| Crystal | Space group | Case | Functional | Remark | Substitutional energy [eV] |
|---|---|---|---|---|---|
| In4Au3SnBi | P3m1 | Ga substituting for In (site 4 of 4), 1 in 16 | r²SCAN | - | 0.32 |
| Ga3AlSb4 | C2221 | Sn substituting for Sb (next to 4 Ga), 1 in 16 | GGA-PBEsol | doubtful | 0.49 |
| Hg3SSe2 | No. 8 | Cd_Hg center (next to 1 S and 3 Se), 1 in 18 | PET-MAD-S 1.6 (machine-learned potential) | - | -1.06 |
| YSc2InN | No. 10 | Ti_Sc center, 1 in 12 | SevenNet-l3i5 (machine-learned potential) | - | 0.71 |
| Hg2ZnSTe2 | No. 119 | Sb_S center, 1 in 5 | AM05 | doubtful: it includes the strain energy of another functional's geometry | 0.82 |
| Sr3BiO6 | R-3 | Fe substituting for Bi, 1 in 4 | r²SCAN | doubtful | -1.62 |
| CsCl-type PdCu | - | Au_Pd center, 1 in 16 | GGA-PBEsol | - | -0.18 |
| TiWSi | No. 62 | Mg_Ti center, 1 in 8 | PET-OMAD-S (machine-learned potential) | - | 1.98 |
| TaReS4 | No. 2 | Cl_S center (site 3 of 4), 1 in 24 | HSE06+D3(BJ) | - | -0.17 |
| Pb6Sn2Se7Te | No. 6 | Sb_Se center (site 4 of 7), 1 in 14 | GGA-PBEsol | doubtful | 1.45 |
| Fe13Ga3 | No. 38 | Ge_Ga center (next to 12 Fe and 2 Ga), 1 in 6 | r²SCAN | - | 0.20 |
| NbWAlC | P-3m1 | Ge substituting for Al, 1 in 8 | GGA-PBEsol | - | 0.36 |